- Li4NH (I41/a), wavelength: 589: HSE06 with independent particles, at long wavelengths static refractive index (HSE06, independent-particle approximation) 2.03, long-wavelength birefringence in the independent-particle approximation with HSE06 bands 0.106
- zinc-blende ZnS (F-43m), wavelength: 193: HSE06 with independent particles, at long wavelengths static refractive index (HSE06, independent-particle approximation) 2.23, long-wavelength birefringence in the independent-particle approximation with HSE06 bands 0.000; vs measured: refractive index 2.36 (cubic, polycrystal, at 600 nm, CVD, hot isostatically pressed, multispectral grade); ZnS (wurtzite, P63mc): size of the birefringence 0.02